DFT results

r2SCAN+rVV10 predicts that CsICl4 (space group C2/c) has a formation enthalpy of -1.10 eV atom⁻¹.
r2SCAN+rVV10 predicts that BrF3 (space group No. 19) (remark: without LO-TO splitting) has a highest Γ-point phonon frequency of 623 cm⁻¹.
hybrid DFT (HSE06) gives ZnSbAs (space group I212121) a calculated direct gap E_g^dir of 0.99 eV, a ρ of 5.94 g/cm^3 and an energy above the lowest-energy combination of other phases of 79 meV atom⁻¹.
DFT (r2SCAN) predicts that Hf3Au2BeAl3 (space group No. 189) has a formation enthalpy of -0.47 eV atom⁻¹.